According to spin-polarized r²SCAN+rVV10 on geometries relaxed without spin, a short-circuited VN(111)/ZnO(0001)/VN(111) capacitor with a wurtzite film and N-terminated electrodes (8 cation layers thick, rock-salt VN strained to match the film, abrupt interfaces, single domain) (remark: the same calculation in r2SCAN+rVV10 missed its lab check; an electrode reconstructed; a band edge is near the Fermi level in r2SCAN+rVV10, so carriers may spill into the film; includes any change in the interface's bonding) has a ferroelectric modulation of the electron barrier height (polarisation away from minus towards the electrode) of 0.70 eV.